First-principles data

formula & system & theory & remark & result \\
\hline
TiN(111), with a full layer of O in the places of the next N, and H on one O in three & reaction O-H* + WCl5 → O-WCl4* + HCl, 0.93 nm² cell, gas at 10 Pa & transition-state theory on optB88-vdW//r2SCAN+rVV10 & r2SCAN+rVV10 missed its lab check on sticking probabilities; a lower path may exist; other bonds change too & log10 of the rate constant of the reverse reaction in s⁻¹ at 250 °C 10.1; log10 of the reaction probability per surface collision at 250 °C -1.4 \\
Ru(0001) (clean surface) & reaction Ir(MeCp)(chd) → Ir(chd)* + MeCp* (Ir(MeCp)(chd) = (1,3-cyclohexadiene)(methylcyclopentadienyl)iridium), 1.01 nm² surface unit cell, gas-phase pressure of 10 Pa & transition-state theory on rev-vdW-DF2//r2SCAN+rVV10 & this method missed its lab check on sticking probabilities; a higher saddle may lie on the way; crowded by its periodic images; the adsorbed molecule has a nearly broken bond & log10 of the net rate per site in s⁻¹ at 150 °C, ignoring competing reactions 4.1; log10 of the net rate per site in s⁻¹ at 250 °C, ignoring competing reactions 4.1; log10 of the net rate per site in s⁻¹ at 350 °C, ignoring competing reactions 4.0; log10 of the net rate per site in s⁻¹ at 450 °C, ignoring competing reactions 4.0 \\
bare W(110) & MoF6 adsorbed on a full inhibitor layer of butanethiol (bound by BuSH → C4H9S* + ½ H2; 6.1 per nm²), less one molecule per cell,, 1.48 nm² cell & r2SCAN+rVV10 & not checked against measurements; the inhibitors move aside, over an unknown barrier; the reference layer relaxed to a lower form & ΔE_ads for the molecularly adsorbed state (negative = stable) -3.65 eV \\
uncovered cubic TaN(100) in a distorted form & reaction [C2H5O]* + HfCl4 → Cl* + [C2H5O]HfCl3 at a full inhibitor layer of ethanol (bound by EtOH → C2H5O* + ½ H2; 7.8 per nm²), less one molecule per cell,, 1.54 nm² surface unit cell, gas-phase pressure of 10 Pa & transition-state theory on r2SCAN+rVV10 & not checked against measurements; a higher saddle may lie on the way; an unconfirmed saddle; its electronic state is in doubt; the ideal slab's distortion is peculiar to this cell; with estimated vibrations & Arrhenius Ea of the reaction from the adsorbed state at 250 °C 2.51 eV; log10 of the prefactor of the reaction from the adsorbed state in s⁻¹ at 250 °C 11.6; log10 of the rate constant from the adsorbed state in s⁻¹ at 250 °C -12.6 \\